First-principles data

A surface Zn atom (bonded to 2 O, and to 2 Cl of the adsorbate; 1.3 Å above the adsorbate-free surface's top heavy atom) beside the adsorbed product of the step TiCl3* → TiCl2* + Cl* (earlier: TiCl4 dissociates at its bond to Cl) on bare (10-10) facet of hexagonal wurtzite ZnO (coverage 0.75 per nm²) was studied in HSE06 ΔSCF on r²SCAN+rVV10 geometries (remark: its lab check passed, but had no case like this; its calibration, in a metal, may not carry over; the product may have lower forms), where its Zn 2p3/2 binding energy (referenced to the vacuum level of the adsorbate-free surface, calibrated to one measured line) equals 1027.94 eV.